{"compound": "trigonal HgZnS₂ (mercury zinc sulfide)", "space_group": "P3m1, trigonal", "system": "biaxially strained by +3% in the (112̄0) plane", "method": "Stillinger-Weber (force field)", "energy relative to the unstrained structure [meV/atom]": 13.74, "mean biaxial stress (tension positive) [GPa]": 2.966}
{"compound": "trigonal Pb₃S₂Se", "space_group": "P3̄m1, trigonal", "system": "biaxially strained by -1% in the (0001) plane", "method": "WC", "energy relative to the unstrained structure [meV/atom]": 1.325, "mean biaxial stress (tension positive) [GPa]": -0.808}
{"compound": "rhombohedral GeSi₇", "space_group": "R3, rhombohedral", "system": "+3.38% shear, axes [11̄00] and [0001]", "method": "PET-MAD-S 1.6 (machine-learned potential)", "energy relative to the unstrained structure [meV/atom]": 4.124, "shear stress component [GPa]": 2.098}
{"compound": "TaNbC", "space_group": "P2/m", "system": "+1% biaxial strain in the (001) plane, other dimensions held", "method": "PET-OMat-S (machine-learned potential)", "energy relative to the unstrained structure [meV/atom]": 4.612, "mean biaxial stress (tension positive) [GPa]": 5.128}
{"compound": "orthorhombic WMo₂Si₆ (tungsten molybdenum silicide)", "space_group": "C222, orthorhombic", "system": "-1.6% [001] uniaxial strain", "method": "PET-OMAD-S+D3(BJ) (machine-learned potential)", "energy relative to the unstrained structure [meV/atom]": 3.516, "uniaxial tensile stress (negative in compression) [GPa]": -5.575}
{"compound": "trigonal Ge₇Si", "space_group": "P3m1, trigonal", "system": "-3% [0001] uniaxial strain", "method": "Tersoff (force field)", "energy relative to the unstrained structure [meV/atom]": 10.14, "uniaxial tensile stress (negative in compression) [GPa]": -4.880}
{"compound": "trigonal magnesium tin nitride (MgSnN₂)", "space_group": "P3m1, trigonal", "system": "biaxially strained by +0.8% in the (112̄0) plane", "method": "MACE-MPA-0 (machine-learned potential)", "energy relative to the unstrained structure [meV/atom]": 1.112, "mean biaxial stress (tension positive) [GPa]": 1.537}
{"compound": "cubic silicon (Si)", "space_group": "Ia3̄, cubic", "system": "biaxially strained by +1% in the (001) plane", "method": "SCC-DFTB (tight binding)", "energy relative to the unstrained structure [meV/atom]": 2.522, "mean biaxial stress (tension positive) [GPa]": 2.142}
{"compound": "trigonal S₇SeZn₈", "space_group": "P3m1, trigonal", "system": "biaxially strained by -1.5% in the (0001) plane", "method": "MACE-MPA-0 (machine-learned potential)", "energy relative to the unstrained structure [meV/atom]": 4.286, "mean biaxial stress (tension positive) [GPa]": -2.268}
{"compound": "hexagonal close-packed nickel", "system": "-0.8% [11̄00] uniaxial strain", "method": "MACE-MPA-0 (machine-learned potential)", "energy relative to the unstrained structure [meV/atom]": 0.517, "uniaxial tensile stress (negative in compression) [GPa]": -1.901}
{"compound": "hexagonal Nb₅MoN₆ (niobium molybdenum nitride)", "space_group": "P6̄m2, hexagonal", "system": "-3% (0001) biaxial strain, out-of-plane dimension fixed", "method": "CHGNet 0.3.0 (machine-learned potential)", "energy relative to the unstrained structure [meV/atom]": 37.67, "mean biaxial stress (tension positive) [GPa]": -23.11}
{"compound": "cubic ZnCd₃O₄ (zinc cadmium oxide)", "space_group": "P4̄3m, cubic", "system": "+1.5% [001] uniaxial strain", "method": "DFT-PBE", "energy relative to the unstrained structure [meV/atom]": 0.298, "uniaxial tensile stress (negative in compression) [GPa]": 0.464}